{"formula": "RuCu8", "sg": "I4/mmm", "xc": "MACE-MPA-0 (machine-learned potential)", "VRH shear modulus G [GPa]": 52.37, "E_Hill [GPa]": 140.2, "C11 [GPa]": 233.8, "C12 [GPa]": 77.52, "C13 [GPa]": 129.0, "C33 [GPa]": 166.6}
{"formula": "Au2CuAl", "sg": "Cmmm", "xc": "PET-OMat-S (machine-learned potential)", "VRH shear modulus G [GPa]": 25.82, "E_Hill [GPa]": 72.61, "ν (Hill average)": 0.406, "isotropic aggregate VP [km/s]": 3.554, "transverse elastic wave velocity in the polycrystal [km/s]": 1.413, "Debye characteristic temperature from elastic data [K]": 191.0}
{"formula": "AgIn2PSe2", "sg": "I-4m2", "xc": "optPBE-vdW", "VRH shear modulus G [GPa]": 15.35, "E_Hill [GPa]": 41.58, "C11 [GPa]": 75.79, "C12 [GPa]": 26.11, "C13 [GPa]": 40.39, "C33 [GPa]": 62.89}
{"formula": "InAl4N5", "sg": "Imm2", "xc": "PBEsol", "VRH shear modulus G [GPa]": 102.3, "E_Hill [GPa]": 259.3, "ν (Hill average)": 0.268, "Vickers hardness (empirical model) [GPa]": 15.44, "isotropic aggregate VP [km/s]": 8.669}
{"formula": "Mg2Cd2Se3Te", "sg": "Pm", "xc": "PET-OMat-S (machine-learned potential)", "VRH shear modulus G [GPa]": 14.59, "E_Hill [GPa]": 39.14, "ν (Hill average)": 0.342, "isotropic aggregate VP [km/s]": 3.705, "transverse elastic wave velocity in the polycrystal [km/s]": 1.817, "Debye characteristic temperature from elastic data [K]": 195.6}
{"formula": "SnSi5", "sg": "I-4m2", "xc": "WC", "VRH shear modulus G [GPa]": 51.17, "E_Hill [GPa]": 126.7, "C11 [GPa]": 158.2, "C12 [GPa]": 29.75, "C13 [GPa]": 54.67}
{"formula": "Ca2V2O7", "sg": "C2/m", "xc": "PET-OMAD-S (machine-learned potential)", "VRH shear modulus G [GPa]": 28.96, "E_Hill [GPa]": 77.00, "highest zone-center phonon frequency of the computed cell [cm-1]": 910.9, "ν (Hill average)": 0.330, "isotropic aggregate VP [km/s]": 6.111, "transverse elastic wave velocity in the polycrystal [km/s]": 3.081}
{"formula": "La2Pt2SbAs", "sg": "C2/m", "xc": "MACE-MPA-0 (machine-learned potential)", "VRH shear modulus G [GPa]": 31.94, "E_Hill [GPa]": 85.42, "highest zone-center phonon frequency of the computed cell [cm-1]": 197.2, "ν (Hill average)": 0.337, "isotropic aggregate VP [km/s]": 3.651, "transverse elastic wave velocity in the polycrystal [km/s]": 1.809}
{"formula": "Ra2CdSeO6", "sg": "Fm-3m", "xc": "PET-MAD-S 1.6 (machine-learned potential)", "VRH shear modulus G [GPa]": 64.10, "E_Hill [GPa]": 161.0, "C11 [GPa]": 185.1, "C12 [GPa]": 72.15, "C44 [GPa]": 69.77, "ν (Hill average)": 0.256}
{"formula": "CoIrNi2Cu8", "sg": "I4/mmm", "xc": "SevenNet-l3i5 (machine-learned potential)", "VRH shear modulus G [GPa]": 54.25, "E_Hill [GPa]": 146.7, "highest zone-center phonon frequency of the computed cell [cm-1]": 281.3, "mixing energy relative to IrNiCu4 and CoNiCu4 in the P4/mmm structure [meV atom⁻¹]": -0.468, "ν (Hill average)": 0.352, "isotropic aggregate VP [km/s]": 4.806}
{"formula": "K2Na2GeO4", "sg": "C2/m", "xc": "SevenNet-l3i5+D3(BJ) (machine-learned potential)", "VRH shear modulus G [GPa]": 16.28, "E_Hill [GPa]": 43.80, "ν (Hill average)": 0.345, "isotropic aggregate VP [km/s]": 4.558, "transverse elastic wave velocity in the polycrystal [km/s]": 2.219, "Debye characteristic temperature from elastic data [K]": 304.0}
{"formula": "Na2YBiTe2Se2", "sg": "P2/m", "xc": "PET-MAD-S 1.6 (machine-learned potential)", "VRH shear modulus G [GPa]": 20.66, "E_Hill [GPa]": 51.13, "highest zone-center phonon frequency of the computed cell [cm-1]": 185.0, "mixing energy relative to Na2YBiSe4 and Na2YBiTe4 in the P2/m structure [meV atom⁻¹]": 18.00, "ν (Hill average)": 0.237, "isotropic aggregate VP [km/s]": 3.364}